DFT results

| compound | space group | functional | result |
|---|---|---|---|
| orthorhombic AlH2K | #63 | r2SCAN shifted to the HSE06 gap | long-wavelength limit of the optical refractive index n∞ 2.22; optical permittivity ε_opt 4.93; index of refraction n for 589 nm light 2.82; double refraction at long wavelengths 0.835; refractive-index anisotropy at 589 nm 2.132; photon energy hν at the 1 per micron onset of direct absorption 1.77 eV |
| monoclinic C10H22N4S2 | #14 | r2SCAN+rVV10 shifted to the HSE06 gap | long-wavelength limit of the optical refractive index n∞ 1.68; optical permittivity ε_opt 2.81; index of refraction n for 589 nm light 1.70; double refraction at long wavelengths 0.173; refractive-index anisotropy at 589 nm 0.193; Abbe no. 35 |
| monoclinic AsAuOS | #4 | r2SCAN shifted to the HSE06 gap | long-wavelength limit of the optical refractive index n∞ 2.36; optical permittivity ε_opt 5.55; index of refraction n for 589 nm light 2.52; double refraction at long wavelengths 0.181; refractive-index anisotropy at 589 nm 0.225; Abbe no. 9.9 |
| tetragonal AtH4P | #129 | r2SCAN+rVV10 shifted to the HSE06 gap | long-wavelength limit of the optical refractive index n∞ 2.16; optical permittivity ε_opt 4.66; index of refraction n for 589 nm light 2.27; double refraction at long wavelengths 0.037; refractive-index anisotropy at 589 nm 0.043; Abbe no. 15 |
| rhombohedral Li6O6Os | #148 | r2SCAN shifted to the HSE06 gap | long-wavelength limit of the optical refractive index n∞ 2.47; optical permittivity ε_opt 6.09; double refraction at long wavelengths 0.647; refractive-index anisotropy at 589 nm 2.262; photon energy hν at the 1 per micron onset of direct absorption 1.47 eV; computed optical absorption onset relative to Eg 0.02 eV |
| tetragonal Cl6SSr4 | #137 | r2SCAN+rVV10 shifted to the HSE06 gap | long-wavelength limit of the optical refractive index n∞ 1.73; optical permittivity ε_opt 2.99; index of refraction n for 589 nm light 1.76; double refraction at long wavelengths 0.007; refractive-index anisotropy at 589 nm 0.007; Abbe no. 36 |
| triclinic C18H16B2F8N4 | #2 | r2SCAN+rVV10 shifted to the HSE06 gap | long-wavelength limit of the optical refractive index n∞ 1.84; optical permittivity ε_opt 3.40; index of refraction n for 589 nm light 2.01; double refraction at long wavelengths 0.711; refractive-index anisotropy at 589 nm 1.013; photon energy hν at the 1 per micron onset of direct absorption 2.86 eV |
| C4H6O4 | P21/c | r2SCAN+rVV10 shifted to the HSE06 gap | long-wavelength limit of the optical refractive index n∞ 1.60; optical permittivity ε_opt 2.56; index of refraction n for 589 nm light 1.61; double refraction at long wavelengths 0.115; refractive-index anisotropy at 589 nm 0.121; Abbe no. 67 |